Simulation summary

Q: What does ωB97M-V/SMD//B3LYP-D4 give for the aqueous cleavage of the Si-O bond of SiF3-OSiF3 (a cluster model of SiO2) by H3PO4 (3 further explicit waters, etchant at 1 mol/L, associative path) (remark: this method missed its lab check)?
A: The electronic energy of the reactant complex relative to the isolated reactants is -49.8 kJ/mol, the relative electronic energy of TS1 (Si–O formation and H transfer, separated reactants set to zero) is -48.1 kJ/mol, the Eel(INT1, adduct) − Eel(separated reactants) is -74.1 kJ/mol, the electronic energy at the second saddle point (forming Si···O bond) with the separated reactants taken as zero is -57.3 kJ/mol, the ΔEel(separated reactants → adduct IM2) is -83.1 kJ/mol and the apparent electronic barrier of the third transition state from the separated reactants, Si-O breaks and 2 H transfers is -37.7 kJ/mol.

Q: What does rev-vdW-DF2 give for CHC on Rh(100)?
A: The d_min(C–Rh), adsorbate C to surface Rh is 2.00 Å, the length of the C–C bond in the adsorbed state is 1.37 Å and the adsorbate C–H bond length is 1.09 Å.

Task: estimate the r2SCAN-D4/SMD//B3LYP-D4 result for the Ge(OH)F2-SiH3 + HO2⁻ reaction in aqueous solution (Ge–Si bond oxidation, SiGe cluster model) (alternative path (not the lowest found) via multi-step oxidation, 3 extra explicit waters, 1 M etchant) (remark: this method missed its lab check; rough, as a constrained structure stands in for a saddle; ωB97M-V's barriers for Ge and SiGe are far above those from measured etch rates).
Answer: Gibbs free energy barrier at 25 °C (largest rise from the reactants or any preceding minimum) 37.3 kJ/mol

Q: What does ωB97M-V//r2SCAN+rVV10 give for the ligand transfer F* + BCl3 → Cl* + BFCl2, which hands Cl to a top Ga atom (originally bonded to 5 F; already with 2 Cl in place of as many F) on GaF3(01-12) at its fivefold site (2.01 nm² surface cell) (remark: r2SCAN+rVV10 missed its lab check on barriers; a higher saddle may lie on the way; other bonds change too; the saddle covers only a later part of the step)?
A: The apparent activation barrier relative to the separated reactants is 0.72 eV.

Task: estimate the result of a collision-limit estimate on ωB97M-V//PBE0-D3(BJ) for the gas-phase reaction W(CO)5(PH3) → W(CO)5 + PH3 (remark: not checked against measurements).
Answer: upper-bound log10 k(p→∞) at 200 °C, with k in s⁻¹ -0.2, upper-bound log10 k(p→∞) at 300 °C, with k in s⁻¹ 2.9 and upper-bound log10 k(p→∞) at 400 °C, with k in s⁻¹ 5.1

Task: estimate the harmonic transition-state theory on r2SCAN+rVV10//rev-vdW-DF2 result for the reaction Ir(cod)(Cp)* → Ir(Cp)* + cod* on Ir(111) precovered with 7.4 O per nm² (1.61 nm² cell, cod: 1,5-cyclooctadiene) (remark: the same calculation in rev-vdW-DF2 missed its lab check on clean surfaces' barriers; any barrier to entering the layer is left out; DFT didn't follow the whole path; may be too fast, as any rise to the separated fragments isn't counted).
Answer: base-10 logarithm of the reaction probability per incident gas molecule at 300 °C, if not blocked by the layer -2.9

Q: What does hybrid DFT (HSE06) give for an O atom (bonded to 2 Hf at 1.92 to 1.95 Å with an angle of 131°; 5.0 Å from the defect's centre; 0.2 Å into the monoclinic HfO2 from the interface) at interstitial H (charge -1; 1.5 Å into the amorphous SiO2 from the interface) in a stack of layer of (001)-oriented m-HfO2 with an amorphous SiO2 underlayer (remark: one small model of the interface; atoms move off their sites)?
A: The ground-state intrinsic atomic orbital charge q_IAO of O is -0.71 e.

Q: What does RPBE//rev-vdW-DF2 give for Ti(CH3)Cl2* dissociation into TiCl2* and CH3* on the Si/Ti-terminated Ti5Si3(0001) surface (remark: this method puts whole depositions too far uphill; the program warned about an electronic state)?
A: The reaction energy with each species adsorbed separately is -0.50 eV.

Q: What does rev-vdW-DF2 give for the band of the bend of OH bonded to Hf and Si (mixed with the Si-O stretch of O bonded to Hf and Si; the higher in wavenumber of 2 such; one mode per cell) at the reacting site after the step O-H* + HfCl4 → O-HfCl3* + HCl on α-quartz SiO2(10-10) with 7.6 vicinal SiOH/nm² (cell area 1.3 nm²) (remark: such values missed their lab check in r2SCAN+rVV10; the product may have lower forms)?
A: The harmonic frequency ω is 1077 cm^-1.

Q: What does r2SCAN on HSE06 geometries give for substitutional C paired with substitutional Te (C_Si–Te_Si) in diamond cubic elemental silicon (charge +1, spin 1/2, about C3v symmetry, nucleus: Si with 4 Si at 2.34 to 2.41 Å, 3.76 Å from the atom with the most spin, mean of 6 alike) (remark: sensitive to the k-mesh; the isotropic part lacks core polarization)?
A: The isotropic part of the ²⁹Si hyperfine tensor is -8.94 MHz and the anisotropic ²⁹Si hyperfine constant b (A∥ = a + 2b) is -1.16 MHz.

Task: estimate the DFT (r2SCAN) result for an O atom (bonded to 3 Ga; 2.72 Å from the defect) at an O vacancy holding two H (charge 0; as two H on metals; the missing O was bonded to 3 Ga; nearest metals Ga at 1.9 Å, Ga at 2.1 Å, Ga at 2.6 Å, Ga at 3.0 Å and Ga at 3.4 Å) in a-Ga-Zn-O (cation ratio Ga:Zn = 5:1) (remark: not checked against measurements; a learned potential made the glass; with the core hole its sign may differ).
Answer: initial-state O 1s core-level shift (CLS) from the mean O binding energy in the defect-free film -0.49 eV and initial-state O 1s core-level shift (CLS) from the same atom's binding energy in the pristine structure -0.21 eV

Task: estimate the DFT (r2SCAN) result for one additional Ag atom in an sp²-bonded amorphous BN network (electron chemical potential at midgap) (remark: not checked against measurements; the glass is a bond-switching model; the cell was lower at charge 0, which isn't counted).
Answer: stable charge state q 1 e